Computed values

crystal  space group  system  method  result
NaPtH3  Pm-3m  -  PBEsol, harmonic  lowest zone-centre optic phonon wavenumber calculated with PBEsol (negative when imaginary) 165 cm^-1; highest zone-centre vibrational frequency in PBEsol neglecting LO–TO splitting 1351 cm^-1; min ωph(q) over cell-doubling q (PBEsol, < 0 if imaginary) 74 cm^-1; GGA-PBEsol frequency of the leading phonon instability (negative, 0 if absent) 0 cm^-1; maximum phonon frequency (PBEsol) 1559 cm^-1; ⟨ωph⟩ from PBEsol 613 cm^-1
CsTaF6  Cmmm  -  r²SCAN  formation energy per atom -3.52 eV per atom
double perovskite Ba2InO6Sb  -  -  r²SCAN  ion-clamped dielectric constant (r²SCAN) 4.26
HgInSbTe  R3m  -  r2SCAN+rVV10  cell volume per atom 34.8 Å³ per atom
ClF2H2Hg5  C2/m, no. 12  -  r2SCAN+rVV10  cell volume per atom 22.6 Å³ per atom
MgRh6Ir  Fm-3m  -  r²SCAN  width of the energy window where the principal components of Re ε differ in sign 0.00 eV; C* 5; lightness L* 92; a* -1; b* value 5; minimum plasma energy over polarizations 7.48 eV
Ca2F2S  P-3m1, no. 164  -  HSE06  calculated bandgap energy 4.76 eV
GePdS3  C2/m, no. 12  temperature: 300, bands: hse06, carriers: holes, doping: 19  r2SCAN's bands fitted to HSE06's (with spin-orbit coupling)  E_CBM − E_VBM of the bands used (HSE06+SOC) 2.67 eV
Ca2Cu2Ga  Immm  -  linear response in PBEsol  electron-phonon interaction constant λ 0.30
Al2Li4Ti  I4/mmm, no. 139  -  r²SCAN  formation energy per atom -0.18 eV per atom
HgSnTe4Tl2  I-42m, no. 121  -  HSE06  calculated minimum direct band gap 0.83 eV
beryllium metaphosphate  C2, no. 5  -  r2SCAN+rVV10  lowest optical phonon frequency at Γ -66 cm^-1; highest Γ-point phonon frequency including LO–TO splitting 1359 cm^-1
C2GeNb2Zr  P63/mmc, no. 194  -  PBEsol, quasi-harmonic to first order  orientationally averaged linear TEC α at T = 300 K (GGA-PBEsol) 6.5 ppm/K; linear thermal expansivity α averaged from 300 K to 1000 K using the PBEsol functional 7.5 ppm/K; average Grüneisen parameter at 300 K (PBEsol) 1.67; thermal pressure coefficient αK_T at 300 K (PBEsol) 4.13 MPa/K
AgAl2  I4/mmm  -  PBEsol  density 5.49 g/cm³; density of states at the Fermi level 0.37 per eV per atom
GeHf  Cmcm, no. 63  -  PBEsol  formation energy per atom -0.71 eV per atom
BF5Sn  P-1, no. 2  -  r²SCAN  net magnetic moment μ 0.00 μ_B/atom